First-principles data

Ru(0001) B step with a triangular microfacet, W at every third edge position and a single Ru adatom at it | transition-state theory on RPBE with PBEsol's prefactor (remark: the same calculation in r2SCAN+rVV10 missed its lab check on barriers; the added element's arrangement is assumed) | rate constant k(25 °C) per path for terrace hops: 15 s⁻¹ | rate constant k(100 °C) per path for terrace hops: 3000 s⁻¹ | rate constant k(250 °C) per path for terrace hops: 1.2e+06 s⁻¹ | rate constant k(400 °C) per path for terrace hops: 3.4e+07 s⁻¹
a single Ir adatom at a B step (with a triangular microfacet), with Cu in every second site of its edge, of Ir(111) | transition-state theory on RPBE with r²SCAN+rVV10's prefactor (remark: the same calculation in r2SCAN+rVV10 missed its lab check on barriers; the adatom is metastable, as it's lower once it enters or rearranges the surface; the added element's arrangement is assumed) | rate constant k(25 °C) per path for terrace hops: 94000 s⁻¹ | rate constant k(100 °C) per path for terrace hops: 2.9e+06 s⁻¹ | rate constant k(250 °C) per path for terrace hops: 1.5e+08 s⁻¹ | rate constant k(400 °C) per path for terrace hops: 1.3e+09 s⁻¹
single Rh adatom at an A-type step on Rh(111) with Cu in every other edge site | transition-state theory on r²SCAN+rVV10 with PBEsol's prefactor (remark: this method missed its lab check on barriers; the slab's magnetism may be an artefact; the added element's arrangement is assumed) | rate constant k(25 °C) per path for terrace hops: 3.6e+08 s⁻¹ | rate constant k(100 °C) per path for terrace hops: 2.1e+09 s⁻¹ | rate constant k(250 °C) per path for terrace hops: 1.6e+10 s⁻¹ | rate constant k(400 °C) per path for terrace hops: 5e+10 s⁻¹
isolated Ir adatom at the A-type step (square microfacet) of Cu(111) | transition-state theory on RPBE with r²SCAN+rVV10's prefactor (remark: the same calculation in r2SCAN+rVV10 missed its lab check on barriers; the adatom is metastable, as it's lower once it enters or rearranges the surface; only a scale, as the barrier is under 3 kT) | rate constant k(400 °C) per path for terrace hops: 1.7e+11 s⁻¹
isolated Mg adatom at a close-packed step edge of Mo(110) | transition-state theory on RPBE with r²SCAN+rVV10's prefactor (remark: the same calculation in r2SCAN+rVV10 missed its lab check on barriers) | rate constant k(25 °C) per path for terrace hops: 2.9e+09 s⁻¹ | rate constant k(100 °C) per path for terrace hops: 1.1e+10 s⁻¹ | rate constant k(250 °C) per path for terrace hops: 5.6e+10 s⁻¹ | rate constant k(400 °C) per path for terrace hops: 1.3e+11 s⁻¹
isolated Au adatom at the A-type step (square microfacet) of Ni(111) | transition-state theory on RPBE (remark: the same calculation in r2SCAN+rVV10 missed its lab check on barriers; only a scale, as the barrier is under 3 kT) | rate constant k(25 °C) per path for terrace hops: 6e+10 s⁻¹ | rate constant k(100 °C) per path for terrace hops: 1e+11 s⁻¹ | rate constant k(250 °C) per path for terrace hops: 2e+11 s⁻¹ | rate constant k(400 °C) per path for terrace hops: 2.8e+11 s⁻¹
isolated Ir adatom at a close-packed step edge of Ta(110) | transition-state theory on RPBE with PBEsol's prefactor (remark: the same calculation in r2SCAN+rVV10 missed its lab check on barriers) | rate constant k(25 °C) per path for terrace hops: 0.44 s⁻¹ | rate constant k(100 °C) per path for terrace hops: 140 s⁻¹ | rate constant k(250 °C) per path for terrace hops: 99000 s⁻¹ | rate constant k(400 °C) per path for terrace hops: 3.8e+06 s⁻¹
adsorbed Mo monomer at a type-B step (triangular microfacet) on Pt(111) | transition-state theory on RPBE with PBEsol's prefactor (remark: the same calculation in r2SCAN+rVV10 missed its lab check on barriers; the adatom is metastable, as it's lower once it enters or rearranges the surface) | rate constant k(25 °C) per path for terrace hops: 9.6e+06 s⁻¹ | rate constant k(100 °C) per path for terrace hops: 1.4e+08 s⁻¹ | rate constant k(250 °C) per path for terrace hops: 2.8e+09 s⁻¹ | rate constant k(400 °C) per path for terrace hops: 1.5e+10 s⁻¹
single Pd adatom at an A-type step on Pd(111) | transition-state theory on PBEsol (remark: the same calculation in r2SCAN+rVV10 missed its lab check on barriers; only a scale, as the barrier is under 3 kT) | rate constant k(250 °C) per path for terrace hops: 1.1e+11 s⁻¹ | rate constant k(400 °C) per path for terrace hops: 2e+11 s⁻¹